AuCuZr2 (I4/mmm, #139) by PBEsol -> lowest optical phonon at the zone centre (negative if imaginary) 101.4 cm⁻¹, resistivity from phonons at 300 K (in the basal plane) 25.06 μΩ cm, resistivity from phonons at 300 K (along c) 30.07 μΩ cm, electron-phonon coupling constant λ 0.985, electrons' mean free path at 300 K 2.808 nm
Ca2S4Th (Cmmm, #65), -1.5% uniaxial deformation along [001] by MS-PBEl -> theoretical smallest direct gap 3.063 eV
NO3Y3 (R-3m, #166) by HSE06 -> theoretical band gap 3.35 eV
Al3NiTa2 (P63/mmc, #194) by PBEsol -> formation energy -0.47 eV per atom
PdNb2S4Se2 (C2/m), +0.5% uniaxial strain along [010] by vdW-DF-cx -> density of states within about 0.2 eV of the Fermi level 0.171 states/eV per atom
CuInSe2 (P-4m2, #115), (001) in-plane biaxial strain of -1.5% by LDA -> energy relative to the unstrained cell 2.139 meV/atom, mean in-plane stress, positive in tension -0.973 GPa
CdRh2 (Fd-3m, #227) by OFR2 -> density of states within about 0.2 eV of the Fermi level 1.181 states/eV per atom
Mg3PdZn2 (P4/mmm) by r²SCAN -> formation energy -0.31 eV per atom
LiNSeTh (R-3m, #166) by HSE06 -> theoretical band gap 2.73 eV
GeC2O4 (C2/c) by rVV10 (remark: without LO-TO splitting) -> highest zone-center phonon frequency 1591 cm⁻¹
AuBiMg (F-43m, #216), under 3 GPa by r²SCAN -> lattice constant a 6.559 Å, density 10.13 g/cm³, mean distance to the nearest neighbour 2.840 Å, mean distance from the Au site to its 8 nearest neighbours 2.840 Å
Zr2HgN (Cmcm), on the lattice of Zr2ZnN by PBEsol -> density of states within about 0.2 eV of the Fermi level 0.465 states/eV per atom
Al2CaMg2N4 (Cm, #8) by PET-MAD-S 1.6 (machine-learned potential) -> volume 12.0 Å³ per atom
As3GaIn4P2 (Imm2, #44), (001) in-plane biaxial strain of +3% by SOGGA11 -> lowest optical phonon at the zone centre (negative if imaginary) -46.15 cm⁻¹
Hg3S2Se (Imm2) by LDA -> lowest optical phonon at the zone centre (negative if imaginary) 22.65 cm⁻¹
AgSbSn (F-43m, #216) by r²SCAN (remark: without LO-TO splitting) -> highest zone-center phonon frequency 104 cm⁻¹
Al3Ga2P3Sb2 (R3m, #160) by PBEsol -> formation energy -0.29 eV per atom
tellurobismuthite (Bi2Te3), -2.4% uniaxial deformation along [1-100] by rVV10 -> lowest optical phonon at the zone centre (negative if imaginary) 37.84 cm⁻¹
Mo4W5 (I4/mmm, #139), under biaxial strain of -3% in the (100) plane, other dimensions fixed by HSE06 -> theoretical band gap 0.00 eV
LaNiSb2 (P4/nmm) by LDA -> theoretical band gap 0.00 eV
BaCdHP (P63mc, #186) by PBEsol -> static dielectric constant 14.4
Ag3AuV (Cmcm, #63) by SevenNet-0 (machine-learned potential) (remark: not the ground state) -> bulk modulus 119 GPa
Au3RbS2 (P-3m1, #164) by B1WC -> theoretical band gap 2.94 eV
At3Cs2K (P-3m1, #164) by TM -> volume 55.0 Å³ per atom
La2MgSr (Fm-3m, #225) by optB88-vdW (remark: without LO-TO splitting) -> highest zone-center phonon frequency 158 cm⁻¹
CN2V6 (P312, #149), at the lattice parameters of Ta6CN2 by HSE12 -> theoretical band gap 0.00 eV
ordered In0.8Al0.2Sb (I-4, #82) by r²SCAN -> hole mass (harmonic mean over directions) 0.068 m_e
ordered Ge0.75Si0.25 (P-4m2, #115), -1.5% uniaxial deformation along [001] by Tersoff (force field) -> volume 21.8 Å³ per atom
Ag2Cu2S4Ti (I-42m, #121) by MACE-MPA-0 (machine-learned potential) -> shear modulus (Hill average) 19.15 GPa, Young's modulus (Hill average) 51.38 GPa, elastic constant C11 88.05 GPa, elastic constant C12 34.94 GPa, elastic constant C13 41.39 GPa, elastic constant C33 75.63 GPa
AlAsPTl (P-4m2, #115) by LDA (remark: doubtful: the gap is so narrow that the bands may be inverted) -> mean electron effective mass 0.03 electron masses
AuSn (P-6m2, #187), at the lattice parameters of AuAl by PBEsol -> lowest optical phonon at the zone centre (negative if imaginary) 158.4 cm⁻¹
ZnCdPb2P3As (P1) by MACE-MPA-0 (machine-learned potential) -> formation energy 0.07 eV per atom